Calculated properties

* rutile germanium dioxide (P4₂/mnm, no. 136), molybdenum substituting for germanium, charge 0, spin 1, about D2h symmetry, nucleus: Ge with 6 O at 1.86 to 1.91 Å, 3.47 Å from the atom with the most spin, mean of 4 alike: DFT-HSE06 (remark: the isotropic part lacks core polarization) a_iso(⁷³Ge) -6.25 MHz, ⁷³Ge anisotropic hf coupling A_aniso (A∥ = A_iso + 2A_aniso) -0.25 MHz
* germanium, magnesium at a substitutional site, at the measured lattice, charge -1, spin 1/2, about Cs symmetry, nucleus: Ge with 4 Ge at 2.42 to 2.46 Å, 2.42 Å from the atom with the most spin, mean of 2 alike: PBEsol on HSE06 geometries (remark: not fully relaxed; probably depends on the cell's size; sensitive to the k-mesh; the isotropic part lacks core polarization) a_iso(⁷³Ge) 0.28 MHz, ⁷³Ge anisotropic hf coupling A_aniso (A∥ = A_iso + 2A_aniso) -1.23 MHz
* zinc-blende Si₀.₅Ge₀.₅, gold substituting for silicon, an ordered alloy, charge 0, spin 1/2, about Cs symmetry, nucleus: Ge with 3 Si at 2.38 to 2.41 Å and 1 Au at 2.51 Å, with the most spin, mean of 2 alike: DD-PBE0 on HSE06 geometries (remark: not the lowest state that a search found; the ground state is unsure; sensitive to the k-mesh; rough, as it's sensitive to the k-mesh; the isotropic part lacks core polarization) a_iso(⁷³Ge) -30.8 MHz, ⁷³Ge anisotropic hf coupling A_aniso (A∥ = A_iso + 2A_aniso) -8.57 MHz